DFT results

Task: estimate the LDA (VWN) result for HgMg3TeSe3 in R3m.
Answer: theoretical E_gap 0.96 eV

Q: What does PBEsol give for Bi4Au3AgSr4 in P-43m (remark: doubtful)?
A: The density of states N(E) averaged over approximately EF ± 0.4 eV is 0.139 states/eV per atom.

Q: What does PBEsol give for a (110) slab of Al3RhRu3Ti in P4mm (film thickness 10.6 Å)?
A: The surface energy is 2.53 J/m2.

Q: What does HSE06 give for the (100) surface of Pu2Ni2Sn in P4/mbm (7.0 Å film) (remark: not the ground state)?
A: The magnetization M is 2.13 μB/atom.

Task: estimate the r²SCAN result for Ga6NP3As2 in Pm.
Answer: formation energy from the elements -0.40 eV atom⁻¹

Task: estimate the HISS+SOC result for a (010) slab of HfCu2Tl2Se4 in C2/m (film thickness 7.7 Å).
Answer: theoretical minimum direct energy gap 1.944 eV

Q: What does HSE03 give for GaSc3O in Pmmm?
A: The density of states N(E) averaged over approximately EF ± 0.4 eV is 0.430 states/eV per atom.

Task: estimate the LDA result for Sb_S (next to 2 Te and 1 Zr) in a sheet of ZrTeS4 (site fraction 1/48) (remark: doubtful: the cells may differ in a second way, such as a distortion that only some of them made, so their differences needn't come from the stated change).
Answer: EA 6.12 eV

Q: What does N12-SX give for the (010) surface of RbGaP in C2/m (4.0 Å film)?
A: The theoretical minimum direct energy gap is 1.178 eV.

Q: What does BEEF-vdW give for neutral Ni_V in GaNiV in I4mm (periodic cell with 27 atoms)?
A: The density of states N(E) averaged over approximately EF ± 0.4 eV is 0.830 states/eV per atom.

Q: What does optB88-vdW give for a (010) slab of Al4RhIr in C2/m (film thickness 7.1 Å)?
A: The WF is 4.70 eV.

Task: estimate the PBEsol result for Au_Pd (next to 6 Ag, 2 In and 3 Ni) in In2AgNiPd in P3m1 (site fraction 1/6).
Answer: ΔE_sub 0.19 eV